First-principles data

Y2Pd4InGa3 (P-4m2) / r²SCAN (remark: elastically unstable) / elastic constant (C11): 107 GPa / elastic constant (C12): 120 GPa / elastic constant (C13): 105 GPa / elastic constant (C33): 158 GPa / elastic constant (C44): 42.4 GPa / elastic constant (C66): 43.3 GPa
Sr2AgAu3Zn4 (P-4m2) / r²SCAN / unscreened plasma energy of free electrons: 5.22 eV / least unscreened plasma energy over polarisations: 4.24 eV / lowest plasmon: 8.56 eV / plasmonic quality −ε1/ε2 at 633 nm: 0.98 / sunlight absorbed by an opaque piece: 25 % / daylight through a 10 nm film: 31 %